Calculated properties

Within DD-RSH-CAM, F on As's site in Ga7AlAs8 (space group F-43m) (an ordered alloy, on the 16e site with 1 Al + 3 Ga neighbours at a mean 2.45 Å) is found to have a distance from the F atom to its nearest neighbour, Al (charge +2) of 1.72 Å, a displacement of the F atom from the lattice site (charge +2) of 0.63 Å, a distance from the F atom to its nearest neighbour, Al (charge 0) of 1.76 Å and a displacement of the F atom from the lattice site (charge 0) of 1.21 Å.
A substitutional F impurity at the As site in ordered In0.25Al0.75As (space group P-43m) (ordered alloy) was studied in HSE06, where its distance from the F atom to its nearest neighbour, Al (charge +2) equals 1.90 Å, its displacement of the F atom from the lattice site (charge +2) equals 0.95 Å, its distance from the F atom to its nearest neighbour, Al (charge 0) equals 1.89 Å, its displacement of the F atom from the lattice site (charge 0) equals 1.30 Å, its distance from the F atom to its nearest neighbour, Al (charge -2) equals 1.70 Å and its displacement of the F atom from the lattice site (charge -2) equals 1.23 Å.